{"formula": "Li3HoP2", "sg": "P-3m1", "xc": "r²SCAN", "remark": "4f moments left out", "magnetization M [μB per atom]": 0.00}
{"formula": "chalcopyrite CuAlTe2", "xc": "derived from HSE06, and from the study of doping limits (r2SCAN, against HSE06's band edges)", "Fermi energy range ΔEF between the two doping limits [eV]": 1.21}
{"formula": "cubic Na2WO4", "xc": "HSE06", "calculated energy band gap [eV]": 6.76}
{"formula": "Cu2Al3", "sg": "P-3m1", "xc": "r2SCAN, from the Fermi surface", "directionally averaged Drude plasma energy [eV]": 6.22}